{"compound": "bixbyite In2O3", "space_group": "Ia-3", "system": "In-site Ca, indium site of C2 point symmetry, charge q = -1, scattering from mobile carriers omitted, [defect] = 1 × 10²⁶ m⁻³", "method": "PBEsol (partly with r2SCAN force constants) + T-matrix and Boltzmann transport", "remark": "the same calculation in r2SCAN missed its lab check on dopants that give free carriers; the defect's scattering is probably a little low", "decrease in the lattice contribution to the thermal conductivity at 300 K [%]": 4.4, "additional thermal resistivity at 300 K [m K/kW]": 3.6}
{"compound": "surface reaction SiH(CH3)3_ads → Si(CH3)3_ads + H_ads on single-crystal Ru(0001)", "method": "harmonic transition-state theory on RPBE//rev-vdW-DF2", "remark": "it probably has a faster way to split; the saddle is mainly another motion than the bond's breaking; the reactant is unbound in this method, so this means little", "log10 of the forward rate coefficient in s⁻¹ at 200 °C": 12.9, "log10 of the forward rate coefficient in s⁻¹ at 300 °C": 12.9, "log10 of the forward rate coefficient in s⁻¹ at 400 °C": 12.9}
{"compound": "bare Rh(111)", "system": "F atom (bonded to 3 Rh of the surface) of adsorbed atomic F, coverage 1.01 per nm²", "method": "RPBE ΔSCF on r2SCAN+rVV10 geometries", "remark": "its lab check passed, but had no case like this", "F 1s core-level binding energy relative to EF (calibrated against one experimental peak) [eV]": 682.77}
{"compound": "amorphous SiO2 with 4.1 OH per nm²", "system": "tetrakis(ethylmethylamido)hafnium adsorbed on a full inhibitor layer of acetic acid (bound by AcOH + OH* → C2H3O2* + H2O; 3.4 per nm²), 1.45 nm² cell", "method": "rev-vdW-DF2//r2SCAN+rVV10", "remark": "not checked against measurements; one patch of a glass that a learned potential made; the slab has a lower form", "ΔE_ads for the molecularly adsorbed state (negative = stable) [eV]": -0.86}
{"compound": "the first transition state in the aqueous cleavage of the Si-C bond of Si(OH)3-CH2SiH3 (a cluster model of SiC or SiCO) by water (helped by NH3)", "system": "3 further explicit waters, etchant at 1 mol/L, associative path; at this point: Si-O forms and H transfer", "method": "B3LYP-D4/C-PCM", "Si–C distance to the leaving group [Å]": 1.872, "absolute value of the imaginary frequency [1/cm]": 577, "bond-forming Si–O distance [Å]": 2.024, "angle of the bond being formed to the leaving-group bond [°]": 86}
{"compound": "Σ11 (332)[1-10] symmetric tilt grain boundary in rock-salt TiN", "method": "r2SCAN", "smallest distance between two N atoms [Å]": 2.50, "closest N-Ti approach [Å]": 1.96, "smallest distance between two Ti atoms [Å]": 2.56}
{"compound": "Hf2PbC", "space_group": "P63/mmc", "method": "RPBE + Boltzmann transport", "remark": "the same calculation in r2SCAN missed its lab check", "a-axis phonon-limited resistivity at 295 K [micro-ohm cm]": 12.6, "phonon-limited electrical resistivity along c at 295 K [micro-ohm cm]": 59.6, "direction-averaged phonon-limited resistivity at 295 K [micro-ohm cm]": 17.1}
{"compound": "gas-phase dissociative electron attachment e⁻ + TaPhF4 → TaPhF3⁻ + F", "method": "ωB97M-V//ωB97X-D3(BJ)", "remark": "not checked against measurements", "Eth (thermochemical, 0 K) [eV]": 4.68}
{"compound": "CH2N* on Al-terminated Al3Ti(110)", "method": "rev-vdW-DF2", "d_min(C–Ti), adsorbate C to surface Ti [Å]": 2.46, "d_min(N–Al), adsorbate N to surface Al [Å]": 1.88, "d_min(N–Ti), adsorbate N to surface Ti [Å]": 2.24, "adsorbate C–H bond length [Å]": 1.10, "adsorbate C–N bond length [Å]": 1.39}
{"compound": "amorphous In-Ga-Zn oxide (In:Ga:Zn = 1:2:1)", "system": "In atom (bonded to 6 O; 3.00 Å from the defect) at interstitial H (charge +1; as a hydroxyl; nearest metals Ga at 2.4 Å, In at 2.6 Å, In at 2.7 Å, In at 2.9 Å and In at 3.0 Å)", "method": "HSE06 on r2SCAN geometries", "remark": "such values missed their lab check, which had only other elements; a learned potential made the glass", "C_Q (e²qQ/h) of ¹¹⁵In [MHz]": -293}
{"compound": "amorphous InGaZnO4", "system": "Ga atom (bonded to 4 O; 3.69 Å from the defect) at an O vacancy (charge 0; the missing O was bonded to 1 In and 3 Zn; nearest metals Zn at 1.7 Å, Zn at 1.9 Å, In at 2.0 Å, Zn at 2.5 Å and Ga at 3.5 Å)", "method": "r2SCAN", "remark": "not checked against measurements; a learned potential made the glass; it may ionize in a larger cell; with the core hole its sign may differ", "Ga 1s binding energy shift without final-state effects, relative to the Ga average in the defect-free film [eV]": -0.04, "defect-induced initial-state shift in the Ga 1s binding energy of the same atom [eV]": -0.01}
{"compound": "W at the coincidence interface of Ru(0001) with bcc Ta(110)", "system": "one solute atom per 0.76 nm², matched at 6:5 surface cells, rotated by 19.5°, Ta strained by 0.2% and -1.8%", "method": "RPBE", "remark": "not checked against measurements; an idealized interface, with no sites tried inside the Ta", "E_seg at the most favorable segregation site, relative to a substitutional site in bulk Ru (negative if bound) [eV]": -0.10}
{"compound": "polar orthorhombic (Pca21) ZrO2 with Y on 12.5% of the cation sites and Ta on 12.5% of the cation sites", "system": "stress-free, one quasi-random Zr24Y4Ta4O64 cell, lowest unconstrained path found for polarization reversal in 32 formula units", "method": "r2SCAN+rVV10", "remark": "not checked against measurements", "polarisation switching barrier [meV per formula unit]": 17.8}
{"compound": "Mo", "space_group": "Im-3m", "system": "substitutional Se atom", "method": "r2SCAN + defect scattering theory", "residual resistivity increase per at.% of defects, dilute limit [μΩ cm per at.%]": 8.12}
{"compound": "[Ti(OH)4(H2O)2] in aqueous solution", "system": "octahedral, S = 0", "method": "ωB97M-V/SMD//B3LYP-D4 with 12 explicit outer waters", "average combined charge of the outer solvating waters in the intrinsic atomic orbital scheme [e]": 0.02}
{"compound": "the reaction SiF2I* → SiF2* + I* on Si-terminated MnP-type RhSi(011) (axes b < a < c)", "method": "harmonic transition-state theory on rev-vdW-DF2", "remark": "this method missed its lab check on barriers; the saddle has no imaginary mode on a rigid slab", "log10 of the forward rate coefficient in s⁻¹ at 200 °C": 12.2, "log10 of the forward rate coefficient in s⁻¹ at 300 °C": 12.2, "log10 of the forward rate coefficient in s⁻¹ at 400 °C": 12.2, "log10 of the site-normalized backward rate constant in s⁻¹ at unit coverages, 300 °C": 8.1}